First-principles data

PET-OMat-S (machine-learned potential) run on TiWCAs in P-6m2 finished: shear modulus (Hill average) = 109.2 GPa, Young's modulus (Hill average) = 277.5 GPa, elastic constant C11 = 318.0 GPa, elastic constant C12 = 122.9 GPa, elastic constant C13 = 151.4 GPa, elastic constant C33 = 330.8 GPa
PET-OMat-S (machine-learned potential) run on ZrSi₂C₃ in No. 44 finished: volume = 12.3 Å³/atom
PET-MAD-S 1.6 (machine-learned potential) run on Nb₂MoSi₂ in No. 127 finished: formation energy = -0.61 eV/atom
DFT-r2SCAN run on Pb₄Al₄Sc₃Y in No. 8, on the lattice of YSc3Al4Ge4 (remark: without LO-TO splitting) finished: highest zone-center phonon = 366 cm-1
DFT-r2SCAN run on VLa₂CaO₆ in No. 148 finished: lowest optical phonon at the zone centre (negative if imaginary) = 66.95 cm⁻¹
DFT-PBEsol run on fluorite-type CoSi2 in Fm-3m, -2% uniaxial strain along [111] finished: resistivity times mean free path, ρλ (in the basal plane) = 9.360 10⁻¹⁶ Ω m², resistivity times mean free path, ρλ (along c) = 9.160 10⁻¹⁶ Ω m², energy relative to the unstrained cell = 4.488 meV/atom, uniaxial stress, positive in tension = -5.559 GPa
MACE-MPA-0 (machine-learned potential) run on TiSiO₄ in No. 186 finished: lowest optical phonon at the zone centre (negative if imaginary) = -65.35 cm⁻¹
WC run on RuBaAs in No. 129, +1% biaxial strain in the (001) plane (remark: doubtful: it relaxed to a cell whose proportions differ from the given one's by over 8%) finished: volume = 26.3 Å³/atom
DFT-r2SCAN run on In2Ga4NP4As in P1, +1% biaxial strain in the (100) plane finished: energy relative to the unstrained cell = 2.007 meV/atom, mean in-plane stress, positive in tension = 1.547 GPa
DFT-PBEsol run on Tl₂CuAgS₄ in No. 121, +2.4% biaxial strain in the (001) plane finished: energy relative to the unstrained cell = 3.912 meV/atom, mean in-plane stress, positive in tension = 1.100 GPa
optB88-vdW run on Nb₂TaCN₂ in No. 38 finished: density of states within about 0.2 eV of the Fermi level = 0.440 states/eV per atom
PET-MAD-S 1.6 (machine-learned potential) run on Zr₃C₂ in No. 164, +1.5% biaxial strain in the (11-20) plane, other dimensions held finished: energy relative to the unstrained cell = 6.219 meV/atom, mean in-plane stress, positive in tension = 4.020 GPa
DFT-PBEsol run on BiGd₂O₂ in No. 139 finished: lowest optical phonon at the zone centre (negative if imaginary) = 57.58 cm⁻¹
DFT-r2SCAN run on Al₄CuRh₅ in No. 123 finished: resistivity from phonons at 300 K (in the basal plane) = 7.569 μΩ cm, resistivity from phonons at 300 K (along c) = 10.49 μΩ cm, electron-phonon coupling constant λ = 0.135, electrons' mean free path at 300 K = 26.05 nm
r²SCAN+SOC run on MoW₂Si₆ in No. 69 finished: formation energy = -0.35 eV/atom
DFT-PBEsol run on Mg5VO6 in C2/m finished: formation energy = -2.56 eV/atom